Computed values

Formula & Space group & Theory & Result \\
\hline
BiScOsO6 & P-31c, No. 163 & r2SCAN & Bi 6s PDOS at EF (states/eV/Bi atom) 0.047; Bi 6p PDOS at EF (states/eV/Bi atom) 0.049; Sc 3d PDOS at EF (states/eV/Sc atom) 0.056; Os 5d PDOS at EF (states/eV/Os atom) 1.49; O 2p PDOS at EF (states/eV/O atom) 0.30 \\
LaNiRuP2 & I-4m2, No. 119 & r2SCAN & La 5d PDOS at EF (states/eV/La atom) 0.72; La 4f PDOS at EF (states/eV/La atom) 0.11; Ni 3d PDOS at EF (states/eV/Ni atom) 0.70; Ru 4d PDOS at EF (states/eV/Ru atom) 0.88; P 3p PDOS at EF (states/eV/P atom) 0.35 \\
BaAu2Ga3 & C2/m, No. 12 & r2SCAN & Ba 5d PDOS at EF (states/eV/Ba atom) 0.59; Au 5d PDOS at EF (states/eV/Au atom) 0.098; Ga 4s PDOS at EF (states/eV/Ga atom) 0.058; Ga 4p PDOS at EF (states/eV/Ga atom) 0.45 \\
LaNiAl & Pnma & r2SCAN & La 5d PDOS at EF (states/eV/La atom) 0.39; La 4f PDOS at EF (states/eV/La atom) 0.041; Ni 3d PDOS at EF (states/eV/Ni atom) 0.18; Al 3p PDOS at EF (states/eV/Al atom) 0.18 \\
LiSc2SnO & P4/mmm, No. 123 & r2SCAN & Sc 3d PDOS at EF (states/eV/Sc atom) 0.77; Sn 5s PDOS at EF (states/eV/Sn atom) 0.008; Sn 5p PDOS at EF (states/eV/Sn atom) 0.096; O 2p PDOS at EF (states/eV/O atom) 0.035 \\
Ni2CuAuZn4 & R-3m & r2SCAN & Ni 3d PDOS at EF (states/eV/Ni atom) 0.63; Cu 3d PDOS at EF (states/eV/Cu atom) 0.080; Au 5d PDOS at EF (states/eV/Au atom) 0.073; Zn 3d PDOS at EF (states/eV/Zn atom) 0.008 \\
Ni3InAs & Pbcm, No. 57 & r2SCAN & Ni 3d PDOS at EF (states/eV/Ni atom) 0.55; In 5s PDOS at EF (states/eV/In atom) 0.048; In 5p PDOS at EF (states/eV/In atom) 0.26; As 4s PDOS at EF (states/eV/As atom) 0.047; As 4p PDOS at EF (states/eV/As atom) 0.31 \\
Ti2Fe2Rh2InGa & P-4m2 & r2SCAN & Ga 4p PDOS at EF (states/eV/Ga atom) 0.19 \\